Relaxed structures from a DFT study of Cu substituting for Al at the coincidence interface of NiAl(110) with bcc Ta(110)

They can include metastable forms and reference structures, such as a clean host or a free molecule. Learned potentials proposed many of the starting structures, and made any amorphous part.

A periodic cell (Al47CuNi48Ta36), relaxed in r2SCAN with the first 21 atoms held:
132
Lattice="8.5906 0 0 2.8635 8.0993 0 1.9081 0.719 25.8135" pbc="T T T"
Ta 4.364 1.773 21.035
Ta 7.228 1.773 21.035
Ta 10.091 1.773 21.035
Ta 4.667 7.039 21.037
Ta 7.531 7.039 21.037
Ta 10.395 7.039 21.037
Ta 3.089 4.404 21.104
Ta 5.953 4.404 21.104
Ta 8.816 4.404 21.104
Ni 4.522 8.462 23.332
Ni 7.386 8.462 23.332
Ni 10.249 8.462 23.332
Al 3.049 2.422 23.39
Al 5.913 2.422 23.39
Al 8.776 2.422 23.39
Ni 4.52 4.415 23.36
Ni 7.384 4.415 23.36
Ni 10.247 4.415 23.36
Al 5.99 6.406 23.39
Al 8.854 6.406 23.39
Al 11.718 6.406 23.39
Al 1.177 1.679 1.619
Al 4.041 1.679 1.619
Al 6.905 1.679 1.619
Ni 2.612 3.703 1.619
Ni 5.476 3.704 1.62
Ni 8.339 3.704 1.619
Al 4.047 5.728 1.618
Al 6.91 5.729 1.618
Al 9.774 5.729 1.617
Ni 5.475 7.753 1.611
Ni 8.339 7.754 1.611
Ni 11.203 7.753 1.61
Ni 2.611 1.68 3.649
Ni 5.477 1.681 3.649
Ni 8.339 1.681 3.65
Al 4.042 3.709 3.646
Al 6.909 3.709 3.646
Al 9.771 3.71 3.645
Ni 2.613 5.737 3.643
Ni 5.476 5.737 3.646
Ni 8.339 5.738 3.643
Al 4.042 7.758 3.641
Al 6.91 7.759 3.641
Al 9.771 7.758 3.64
Al 1.179 1.692 5.677
Al 4.044 1.69 5.674
Al 6.908 1.687 5.677
Ni 2.606 3.712 5.678
Ni 5.476 3.709 5.667
Ni 8.344 3.711 5.678
Al 4.044 5.739 5.675
Al 6.908 5.739 5.675
Al 9.771 5.739 5.67
Ni 5.475 7.769 5.66
Ni 8.345 7.766 5.671
Ni 11.198 7.768 5.671
Ni 2.607 1.702 7.701
Ni 5.481 1.687 7.7
Ni 8.339 1.695 7.702
Al 4.045 3.716 7.692
Al 6.902 3.717 7.692
Al 9.767 3.748 7.726
Ni 2.629 5.743 7.68
Ni 5.476 5.744 7.711
Ni 8.323 5.745 7.68
Al 9.775 7.741 7.725
Al 4.049 7.771 7.69
Al 6.907 7.772 7.69
Al 4.043 1.7 9.738
Al 6.906 1.702 9.737
Al 9.771 1.698 9.737
Ni 2.621 3.678 9.718
Ni 5.466 3.717 9.715
Ni 8.31 3.682 9.717
Al 4.004 5.749 9.72
Al 6.948 5.751 9.721
Cu 9.772 5.75 9.733
Ni 5.485 7.782 9.714
Ni 8.331 7.822 9.719
Ni 11.232 7.818 9.718
Al 4.015 3.757 11.729
Al 6.865 3.758 11.73
Al 9.736 3.8 11.695
Ni 5.477 5.754 11.742
Al 9.808 7.712 11.698
Al 4.089 7.753 11.732
Al 6.937 7.753 11.731
Ni 2.602 1.717 11.788
Ni 5.48 1.697 11.788
Ni 8.337 1.707 11.783
Ni 8.31 5.754 11.795
Ni 11.235 5.757 11.795
Ta 4.046 5.765 14.011
Ta 6.904 5.767 14.01
Ta 9.77 5.766 14.013
Ta 2.469 3.138 14.07
Ta 5.337 3.126 14.083
Ta 8.203 3.134 14.071
Ta 5.626 8.404 14.088
Ta 8.494 8.392 14.074
Ta 11.351 8.395 14.074
Ta 4.062 1.708 16.376
Ta 6.926 1.707 16.372
Ta 9.789 1.708 16.372
Ta 3.123 4.428 16.412
Ta 5.987 4.429 16.415
Ta 8.85 4.429 16.411
Ta 4.951 7.098 16.425
Ta 7.814 7.098 16.422
Ta 10.678 7.097 16.421
Ta 5.045 3.073 18.693
Ta 7.909 3.073 18.692
Ta 10.772 3.073 18.692
Ta 4.008 5.742 18.702
Ta 6.873 5.742 18.702
Ta 9.736 5.742 18.702
Ta 5.934 8.463 18.739
Ta 8.798 8.463 18.738
Ta 11.66 8.463 18.738
Ni 4.511 2.371 25.406
Ni 7.374 2.371 25.406
Ni 10.238 2.371 25.405
Al 5.952 4.418 25.406
Al 8.815 4.418 25.406
Al 11.679 4.418 25.406
Ni 4.53 6.465 25.404
Ni 7.394 6.465 25.405
Ni 10.257 6.465 25.404
Al 5.953 8.468 25.385
Al 8.816 8.468 25.386
Al 11.68 8.468 25.386

A periodic cell (Al47CuNi48Ta36), relaxed in r2SCAN with the first 21 atoms held:
132
Lattice="8.5906 0 0 2.8635 8.0993 0 1.9081 0.719 25.8135" pbc="T T T"
Ta 4.364 1.773 21.035
Ta 7.228 1.773 21.035
Ta 10.091 1.773 21.035
Ta 4.667 7.039 21.037
Ta 7.531 7.039 21.037
Ta 10.395 7.039 21.037
Ta 3.089 4.404 21.104
Ta 5.953 4.404 21.104
Ta 8.816 4.404 21.104
Ni 4.522 8.462 23.332
Ni 7.386 8.462 23.332
Ni 10.249 8.462 23.332
Al 3.049 2.422 23.39
Al 5.913 2.422 23.39
Al 8.776 2.422 23.39
Ni 4.52 4.415 23.36
Ni 7.384 4.415 23.36
Ni 10.247 4.415 23.36
Al 5.99 6.406 23.39
Al 8.854 6.406 23.39
Al 11.718 6.406 23.39
Al 1.179 1.681 1.62
Al 4.042 1.681 1.62
Al 6.905 1.681 1.62
Ni 2.613 3.706 1.62
Ni 5.476 3.706 1.62
Ni 8.34 3.706 1.621
Al 4.048 5.731 1.619
Al 6.911 5.731 1.619
Al 9.775 5.731 1.619
Ni 5.476 7.756 1.612
Ni 8.34 7.756 1.612
Ni 11.204 7.756 1.612
Ni 8.339 1.685 3.65
Al 4.045 3.713 3.646
Al 6.908 3.714 3.646
Al 9.772 3.713 3.646
Ni 2.613 5.74 3.647
Ni 5.477 5.74 3.648
Ni 8.341 5.742 3.648
Al 4.045 7.761 3.642
Al 6.909 7.762 3.642
Al 9.773 7.762 3.642
Ni 2.613 1.683 3.651
Ni 5.477 1.685 3.652
Al 1.181 1.694 5.677
Al 4.044 1.694 5.679
Al 6.911 1.694 5.679
Ni 2.613 3.714 5.672
Ni 5.478 3.716 5.674
Ni 8.34 3.717 5.671
Al 4.043 5.743 5.677
Al 6.911 5.744 5.677
Al 9.773 5.743 5.677
Ni 5.476 7.771 5.666
Ni 8.343 7.772 5.668
Ni 11.204 7.771 5.667
Ni 2.606 1.699 7.713
Ni 5.48 1.701 7.705
Ni 8.347 1.699 7.714
Al 4.043 3.724 7.7
Al 6.907 3.725 7.7
Al 9.769 3.723 7.696
Ni 2.608 5.748 7.716
Ni 8.347 5.748 7.715
Ni 5.477 5.751 7.701
Al 4.047 7.776 7.698
Al 6.912 7.775 7.696
Al 9.777 7.772 7.701
Al 4.047 1.705 9.742
Al 6.911 1.706 9.744
Ni 2.614 3.717 9.701
Ni 5.466 3.711 9.73
Ni 8.32 3.718 9.701
Al 4.049 5.759 9.726
Al 6.906 5.76 9.726
Ni 5.482 7.81 9.716
Ni 8.356 7.795 9.717
Ni 11.219 7.8 9.721
Al 9.772 1.739 9.789
Al 9.775 5.728 9.763
Al 3.968 3.777 11.725
Al 6.899 3.771 11.724
Al 6.951 7.748 11.733
Al 4.093 7.757 11.736
Al 9.811 7.76 11.729
Ni 2.639 1.691 11.804
Ni 5.473 1.719 11.789
Ni 8.325 1.697 11.802
Cu 9.743 3.756 11.785
Ni 5.477 5.751 11.769
Ni 8.332 5.769 11.778
Ni 11.221 5.794 11.776
Ta 4.043 5.765 14.018
Ta 6.906 5.765 14.017
Ta 9.77 5.769 14.011
Ta 2.426 3.14 14.058
Ta 5.307 3.129 14.072
Ta 8.182 3.123 14.073
Ta 5.636 8.405 14.089
Ta 8.497 8.394 14.084
Ta 11.361 8.389 14.083
Ta 4.059 1.709 16.37
Ta 6.922 1.707 16.369
Ta 9.783 1.707 16.37
Ta 3.12 4.424 16.409
Ta 5.982 4.425 16.411
Ta 8.85 4.425 16.404
Ta 4.95 7.096 16.425
Ta 7.812 7.095 16.424
Ta 10.677 7.092 16.422
Ta 5.043 3.07 18.691
Ta 7.906 3.071 18.689
Ta 10.77 3.071 18.689
Ta 4.006 5.738 18.7
Ta 6.871 5.739 18.701
Ta 9.733 5.739 18.7
Ta 5.934 8.462 18.739
Ta 8.798 8.462 18.738
Ta 11.661 8.461 18.738
Ni 4.511 2.372 25.406
Ni 7.374 2.372 25.406
Ni 10.238 2.372 25.406
Al 5.952 4.419 25.407
Al 8.816 4.419 25.407
Al 11.679 4.419 25.407
Ni 4.53 6.467 25.405
Ni 7.394 6.467 25.405
Ni 10.258 6.466 25.405
Al 5.953 8.469 25.386
Al 8.817 8.469 25.386
Al 11.68 8.469 25.386

A periodic cell (Al47CuNi48Ta36), relaxed in r2SCAN with the first 21 atoms held:
132
Lattice="8.5906 0 0 2.8635 8.0993 0 1.9081 0.719 25.8135" pbc="T T T"
Ta 4.364 1.773 21.035
Ta 7.228 1.773 21.035
Ta 10.091 1.773 21.035
Ta 4.667 7.039 21.037
Ta 7.531 7.039 21.037
Ta 10.395 7.039 21.037
Ta 3.089 4.404 21.104
Ta 5.953 4.404 21.104
Ta 8.816 4.404 21.104
Ni 4.522 8.462 23.332
Ni 7.386 8.462 23.332
Ni 10.249 8.462 23.332
Al 3.049 2.422 23.39
Al 5.913 2.422 23.39
Al 8.776 2.422 23.39
Ni 4.52 4.415 23.36
Ni 7.384 4.415 23.36
Ni 10.247 4.415 23.36
Al 5.99 6.406 23.39
Al 8.854 6.406 23.39
Al 11.718 6.406 23.39
Al 1.176 1.676 1.62
Al 4.04 1.676 1.621
Al 6.903 1.676 1.62
Ni 2.611 3.7 1.621
Ni 5.474 3.7 1.621
Ni 8.337 3.7 1.621
Al 4.045 5.725 1.62
Al 6.909 5.725 1.619
Al 9.772 5.725 1.619
Ni 5.474 7.75 1.611
Ni 8.337 7.75 1.611
Ni 11.201 7.75 1.612
Ni 8.337 1.674 3.65
Al 4.041 3.705 3.648
Al 6.905 3.705 3.647
Al 9.768 3.704 3.647
Ni 2.61 5.732 3.648
Ni 5.473 5.733 3.648
Ni 8.337 5.732 3.647
Al 4.042 7.753 3.641
Al 6.905 7.754 3.641
Al 9.768 7.753 3.641
Ni 2.609 1.675 3.652
Ni 5.473 1.677 3.652
Al 1.175 1.683 5.679
Al 4.042 1.684 5.68
Al 6.905 1.683 5.678
Ni 2.607 3.704 5.676
Ni 5.473 3.705 5.674
Ni 8.336 3.705 5.676
Al 4.039 5.732 5.677
Al 6.907 5.733 5.677
Al 9.767 5.733 5.677
Ni 5.472 7.761 5.667
Ni 8.336 7.763 5.665
Ni 11.2 7.76 5.663
Ni 2.606 1.686 7.705
Ni 5.48 1.688 7.714
Ni 8.328 1.688 7.715
Al 4.037 3.711 7.698
Al 6.902 3.71 7.701
Al 9.762 3.713 7.703
Ni 2.602 5.738 7.715
Ni 5.473 5.734 7.701
Ni 8.341 5.738 7.716
Al 4.042 7.761 7.698
Al 6.906 7.762 7.698
Al 9.77 7.762 7.694
Al 4.037 1.69 9.742
Al 9.763 1.689 9.745
Ni 2.594 3.7 9.718
Ni 5.466 3.686 9.717
Ni 8.32 3.695 9.723
Al 4.044 5.736 9.726
Al 6.9 5.737 9.726
Ni 5.483 7.784 9.729
Ni 8.334 7.778 9.7
Ni 11.219 7.776 9.7
Al 6.902 1.655 9.791
Al 9.765 5.768 9.762
Al 6.857 3.749 11.736
Al 9.73 3.746 11.729
Al 3.998 3.759 11.732
Al 4.05 7.735 11.726
Al 6.982 7.728 11.727
Ni 2.607 1.69 11.789
Ni 5.438 1.719 11.806
Ni 8.347 1.713 11.803
Ni 8.32 5.71 11.775
Ni 11.209 5.737 11.777
Ni 5.473 5.753 11.769
Cu 9.797 7.752 11.787
Ta 4.041 5.765 14.017
Ta 6.904 5.765 14.018
Ta 9.767 5.762 14.009
Ta 2.461 3.134 14.081
Ta 5.323 3.12 14.087
Ta 8.189 3.137 14.08
Ta 5.652 8.398 14.075
Ta 8.533 8.384 14.061
Ta 11.368 8.401 14.078
Ta 4.064 1.704 16.371
Ta 6.93 1.707 16.37
Ta 9.791 1.707 16.37
Ta 3.125 4.429 16.415
Ta 5.987 4.427 16.415
Ta 8.851 4.431 16.412
Ta 4.955 7.099 16.42
Ta 7.817 7.099 16.419
Ta 10.678 7.099 16.414
Ta 5.046 3.071 18.692
Ta 7.91 3.073 18.692
Ta 10.773 3.072 18.692
Ta 4.012 5.742 18.7
Ta 6.875 5.742 18.701
Ta 9.738 5.743 18.7
Ta 5.937 8.464 18.738
Ta 8.8 8.463 18.736
Ta 11.664 8.464 18.736
Ni 4.51 2.37 25.406
Ni 7.373 2.369 25.406
Ni 10.237 2.37 25.406
Al 5.951 4.417 25.407
Al 8.815 4.416 25.407
Al 11.678 4.417 25.407
Ni 4.529 6.464 25.405
Ni 7.393 6.464 25.405
Ni 10.256 6.464 25.405
Al 5.952 8.467 25.386
Al 8.815 8.466 25.386
Al 11.679 8.467 25.386

A periodic cell (Al47CuNi48Ta36), relaxed in r2SCAN with the first 21 atoms held:
132
Lattice="8.5906 0 0 2.8635 8.0993 0 1.9081 0.719 25.8135" pbc="T T T"
Ta 4.364 1.773 21.035
Ta 7.228 1.773 21.035
Ta 10.091 1.773 21.035
Ta 4.667 7.039 21.037
Ta 7.531 7.039 21.037
Ta 10.395 7.039 21.037
Ta 3.089 4.404 21.104
Ta 5.953 4.404 21.104
Ta 8.816 4.404 21.104
Ni 4.522 8.462 23.332
Ni 7.386 8.462 23.332
Ni 10.249 8.462 23.332
Al 3.049 2.422 23.39
Al 5.913 2.422 23.39
Al 8.776 2.422 23.39
Ni 4.52 4.415 23.36
Ni 7.384 4.415 23.36
Ni 10.247 4.415 23.36
Al 5.99 6.406 23.39
Al 8.854 6.406 23.39
Al 11.718 6.406 23.39
Al 1.177 1.678 1.618
Al 4.041 1.677 1.617
Al 6.905 1.679 1.617
Ni 2.613 3.701 1.618
Ni 5.475 3.701 1.618
Ni 8.339 3.704 1.619
Al 4.046 5.728 1.617
Al 6.91 5.728 1.617
Al 9.775 5.728 1.617
Ni 5.476 7.752 1.61
Ni 8.34 7.754 1.609
Ni 11.202 7.753 1.609
Ni 2.614 1.677 3.646
Ni 5.475 1.679 3.647
Ni 8.337 1.681 3.647
Al 4.042 3.708 3.645
Al 6.908 3.709 3.645
Al 9.772 3.707 3.645
Ni 2.612 5.736 3.643
Ni 5.474 5.736 3.642
Ni 8.341 5.735 3.642
Al 4.043 7.758 3.639
Al 6.906 7.756 3.639
Al 9.773 7.757 3.639
Al 1.18 1.688 5.669
Al 4.046 1.688 5.675
Al 6.905 1.688 5.675
Ni 2.608 3.709 5.678
Ni 5.474 3.712 5.667
Ni 8.343 3.705 5.677
Al 4.043 5.74 5.672
Al 6.908 5.737 5.669
Al 9.772 5.734 5.672
Ni 5.472 7.769 5.668
Ni 8.34 7.762 5.658
Ni 11.206 7.766 5.67
Ni 2.63 1.691 7.68
Ni 5.475 1.694 7.718
Ni 8.32 1.693 7.679
Al 4.047 3.721 7.691
Al 6.897 3.72 7.691
Al 9.77 3.689 7.72
Ni 2.611 5.742 7.699
Ni 8.343 5.728 7.695
Ni 5.472 5.756 7.695
Al 4.045 7.794 7.716
Al 6.918 7.764 7.688
Al 9.767 7.764 7.689
Al 3.998 1.698 9.746
Al 6.951 1.699 9.745
Cu 9.77 1.699 9.731
Ni 2.621 3.731 9.708
Ni 5.467 3.682 9.716
Ni 8.311 3.734 9.709
Al 4.046 5.741 9.718
Al 6.908 5.749 9.719
Al 9.769 5.757 9.718
Ni 5.503 7.763 9.706
Ni 8.348 7.816 9.716
Ni 11.194 7.767 9.705
Al 9.739 3.738 11.694
Al 4.008 3.761 11.728
Al 6.867 3.764 11.729
Al 6.948 7.745 11.73
Al 9.809 7.747 11.729
Al 4.077 7.772 11.694
Ni 2.599 1.705 11.82
Ni 5.473 1.706 11.781
Ni 8.345 1.707 11.819
Ni 8.346 5.741 11.762
Ni 5.47 5.765 11.763
Ni 11.204 5.754 11.758
Ta 4.043 5.766 14.011
Ta 6.906 5.765 14.013
Ta 9.769 5.765 14.012
Ta 2.47 3.137 14.076
Ta 5.336 3.132 14.079
Ta 8.202 3.134 14.074
Ta 5.623 8.394 14.078
Ta 8.49 8.396 14.082
Ta 11.356 8.391 14.079
Ta 4.062 1.708 16.374
Ta 6.926 1.707 16.374
Ta 9.789 1.708 16.375
Ta 3.123 4.429 16.414
Ta 5.986 4.429 16.415
Ta 8.85 4.429 16.413
Ta 4.949 7.097 16.424
Ta 7.813 7.098 16.424
Ta 10.677 7.097 16.424
Ta 5.045 3.072 18.693
Ta 7.908 3.073 18.692
Ta 10.772 3.073 18.692
Ta 4.008 5.742 18.703
Ta 6.872 5.742 18.702
Ta 9.735 5.742 18.703
Ta 5.934 8.463 18.738
Ta 8.797 8.463 18.739
Ta 11.661 8.463 18.738
Ni 4.511 2.371 25.405
Ni 7.374 2.371 25.405
Ni 10.237 2.371 25.405
Al 5.952 4.418 25.405
Al 8.816 4.418 25.406
Al 11.679 4.418 25.406
Ni 4.53 6.465 25.404
Ni 7.394 6.465 25.404
Ni 10.257 6.465 25.404
Al 5.953 8.468 25.385
Al 8.816 8.468 25.385
Al 11.68 8.468 25.384

A slab (Al47CuNi48Ta36), relaxed in r2SCAN with the first 21 atoms held:
132
Lattice="8.5906 0 0 2.8635 8.0993 0 0 0 36.48" pbc="T T F"
Ta 1.503 1.775 13.38
Ta 4.367 1.775 13.38
Ta 7.23 1.775 13.38
Ta 3.086 4.408 13.448
Ta 5.95 4.408 13.448
Ta 8.814 4.408 13.448
Ta 4.67 7.041 13.38
Ta 7.533 7.041 13.38
Ta 10.397 7.041 13.38
Ni 1.654 0.359 15.676
Ni 4.518 0.359 15.676
Ni 7.381 0.359 15.676
Al 3.048 2.416 15.734
Al 5.911 2.416 15.734
Al 8.775 2.416 15.734
Ni 1.654 4.408 15.704
Ni 4.518 4.408 15.704
Ni 7.382 4.408 15.704
Al 3.125 6.4 15.734
Al 5.989 6.4 15.734
Al 8.852 6.4 15.734
Ta 0.222 0.361 6.506
Ta 3.085 0.36 6.506
Ta 5.949 0.36 6.506
Ta 2.129 3.048 6.504
Ta 4.993 3.049 6.504
Ta 7.856 3.048 6.504
Ta 4.041 5.771 6.504
Ta 6.905 5.771 6.504
Ta 9.769 5.772 6.504
Ta 1.189 1.707 8.745
Ta 4.053 1.707 8.745
Ta 6.916 1.707 8.745
Ta 3.085 4.41 8.727
Ta 5.949 4.41 8.727
Ta 8.812 4.41 8.727
Ta 4.981 7.112 8.745
Ta 7.845 7.112 8.745
Ta 10.709 7.112 8.745
Ta 2.166 3.08 11.049
Ta 5.03 3.08 11.049
Ta 7.893 3.08 11.049
Ta 4.005 5.738 11.049
Ta 6.868 5.738 11.049
Ta 9.732 5.738 11.049
Ta 0.222 0.36 11.101
Ta 3.085 0.359 11.101
Ta 5.949 0.36 11.101
Al 0.223 0.359 17.728
Al 3.086 0.359 17.728
Al 5.95 0.359 17.729
Ni 1.645 2.361 17.747
Ni 4.508 2.361 17.748
Ni 7.372 2.361 17.748
Al 3.087 4.408 17.749
Al 5.95 4.408 17.749
Al 8.813 4.408 17.749
Ni 4.528 6.456 17.745
Ni 7.392 6.456 17.745
Ni 10.255 6.456 17.745
Ni 1.655 0.358 19.765
Ni 4.518 0.358 19.767
Ni 7.382 0.36 19.767
Al 3.083 2.384 19.774
Al 5.947 2.384 19.774
Al 8.812 2.384 19.774
Ni 1.654 4.409 19.774
Ni 4.518 4.407 19.776
Ni 7.382 4.409 19.776
Al 3.089 6.433 19.769
Al 5.953 6.432 19.768
Al 8.816 6.433 19.768
Al 0.224 0.359 21.795
Al 3.084 0.36 21.794
Al 5.951 0.36 21.795
Ni 1.654 2.38 21.801
Ni 4.516 2.381 21.799
Ni 7.383 2.379 21.799
Al 3.086 4.409 21.8
Al 5.948 4.407 21.8
Al 8.816 4.408 21.799
Ni 4.52 6.436 21.788
Ni 7.382 6.437 21.79
Ni 10.245 6.438 21.788
Ni 1.652 0.358 23.823
Ni 4.516 0.363 23.811
Ni 7.386 0.357 23.824
Al 3.085 2.388 23.829
Al 5.95 2.384 23.827
Al 8.815 2.381 23.829
Ni 1.658 4.409 23.831
Ni 4.514 4.41 23.831
Ni 7.384 4.404 23.818
Al 3.087 6.433 23.814
Al 5.953 6.432 23.817
Al 8.811 6.434 23.817
Al 3.09 0.363 25.837
Al 5.944 0.366 25.836
Al 5.956 4.402 25.839
Al 8.811 4.405 25.84
Ni 4.545 6.432 25.822
Ni 10.219 6.437 25.822
Al 0.226 0.33 25.866
Ni 1.655 2.384 25.865
Ni 4.511 2.394 25.865
Ni 7.389 2.374 25.864
Al 3.084 4.439 25.869
Ni 7.382 6.434 25.858
Cu 3.087 6.434 27.817
Ni 1.666 0.37 27.854
Ni 4.519 0.351 27.851
Ni 7.369 0.375 27.852
Al 3.084 2.375 27.879
Al 5.95 2.384 27.878
Al 8.816 2.392 27.879
Ni 1.643 4.399 27.857
Ni 4.532 4.393 27.857
Ni 7.381 4.418 27.854
Al 5.924 6.434 27.856
Al 8.84 6.434 27.856
Ni 1.655 2.384 29.794
Ni 4.516 2.385 29.793
Ni 7.384 2.383 29.794
Ni 4.532 6.432 29.762
Ni 7.382 6.433 29.763
Ni 10.232 6.435 29.762
Al 0.224 0.338 29.926
Al 3.086 4.429 29.928
Al 3.086 0.356 29.975
Al 5.949 0.356 29.973
Al 5.951 4.412 29.974
Al 8.814 4.411 29.976

A slab (Al47CuNi48Ta36), relaxed in r2SCAN with the first 21 atoms held:
132
Lattice="8.5906 0 0 2.8635 8.0993 0 0 0 36.48" pbc="T T F"
Ta 1.503 1.775 13.38
Ta 4.367 1.775 13.38
Ta 7.23 1.775 13.38
Ta 3.086 4.408 13.448
Ta 5.95 4.408 13.448
Ta 8.814 4.408 13.448
Ta 4.67 7.041 13.38
Ta 7.533 7.041 13.38
Ta 10.397 7.041 13.38
Ni 1.654 0.359 15.676
Ni 4.518 0.359 15.676
Ni 7.381 0.359 15.676
Al 3.048 2.416 15.734
Al 5.911 2.416 15.734
Al 8.775 2.416 15.734
Ni 1.654 4.408 15.704
Ni 4.518 4.408 15.704
Ni 7.382 4.408 15.704
Al 3.125 6.4 15.734
Al 5.989 6.4 15.734
Al 8.852 6.4 15.734
Ta 0.222 0.36 6.505
Ta 3.085 0.36 6.506
Ta 5.949 0.36 6.506
Ta 2.129 3.048 6.504
Ta 4.993 3.048 6.504
Ta 7.856 3.048 6.504
Ta 4.041 5.771 6.504
Ta 6.905 5.771 6.504
Ta 9.769 5.771 6.504
Ta 1.189 1.707 8.745
Ta 4.053 1.706 8.745
Ta 6.916 1.707 8.745
Ta 3.085 4.409 8.726
Ta 5.949 4.409 8.726
Ta 8.812 4.409 8.727
Ta 4.982 7.112 8.745
Ta 7.845 7.112 8.745
Ta 10.709 7.112 8.745
Ta 2.166 3.08 11.049
Ta 5.03 3.08 11.049
Ta 7.893 3.08 11.049
Ta 4.005 5.738 11.049
Ta 6.868 5.738 11.049
Ta 9.732 5.738 11.049
Ta 0.222 0.359 11.101
Ta 3.086 0.359 11.101
Ta 5.949 0.359 11.101
Al 0.223 0.358 17.728
Al 3.086 0.358 17.728
Al 5.95 0.358 17.728
Ni 1.645 2.36 17.747
Ni 4.508 2.36 17.747
Ni 7.372 2.36 17.746
Al 3.086 4.407 17.749
Al 5.95 4.407 17.749
Al 8.814 4.407 17.749
Ni 4.528 6.455 17.746
Ni 7.392 6.455 17.747
Ni 10.255 6.455 17.747
Ni 1.655 0.356 19.767
Ni 4.518 0.357 19.767
Ni 7.382 0.357 19.767
Al 3.084 2.382 19.771
Al 5.948 2.382 19.771
Al 8.811 2.382 19.771
Ni 1.655 4.407 19.775
Ni 4.519 4.406 19.774
Ni 7.382 4.407 19.774
Al 3.09 6.431 19.771
Al 5.953 6.431 19.771
Al 8.816 6.431 19.771
Al 0.223 0.356 21.794
Al 3.087 0.356 21.794
Al 5.95 0.356 21.794
Ni 1.655 2.377 21.794
Ni 4.518 2.376 21.794
Ni 7.382 2.377 21.795
Al 3.087 4.406 21.798
Al 5.95 4.406 21.798
Al 8.814 4.406 21.798
Ni 4.519 6.435 21.795
Ni 7.383 6.436 21.794
Ni 10.246 6.435 21.794
Ni 1.655 0.357 23.817
Ni 4.519 0.356 23.819
Ni 7.382 0.354 23.817
Al 3.085 2.381 23.824
Al 5.953 2.381 23.824
Al 8.813 2.381 23.824
Ni 1.655 4.405 23.823
Ni 4.517 4.405 23.823
Ni 7.384 4.406 23.823
Al 3.088 6.43 23.824
Al 5.948 6.43 23.824
Al 8.816 6.43 23.824
Al 0.223 0.355 25.837
Al 3.088 0.355 25.842
Al 5.95 0.356 25.842
Al 3.086 4.405 25.841
Al 5.951 4.405 25.836
Al 8.815 4.405 25.841
Ni 1.648 2.376 25.868
Ni 4.519 2.379 25.854
Ni 7.39 2.379 25.87
Ni 4.511 6.431 25.87
Ni 7.382 6.431 25.854
Ni 10.254 6.434 25.868
Ni 1.673 0.352 27.834
Ni 7.364 0.358 27.834
Ni 1.655 4.405 27.839
Ni 4.519 4.406 27.843
Ni 7.382 4.404 27.843
Ni 4.519 0.355 27.865
Al 3.092 2.385 27.869
Al 5.943 2.385 27.869
Al 8.816 2.366 27.907
Al 3.085 6.444 27.907
Al 5.958 6.425 27.869
Al 8.809 6.425 27.869
Ni 1.693 2.405 29.785
Ni 4.519 2.365 29.789
Ni 7.345 2.407 29.784
Ni 4.557 6.403 29.784
Ni 7.382 6.445 29.789
Ni 10.209 6.404 29.785
Cu 0.223 0.355 29.86
Al 3.043 0.356 29.975
Al 5.995 0.355 29.975
Al 3.092 4.402 29.964
Al 5.951 4.405 29.975
Al 8.81 4.408 29.964
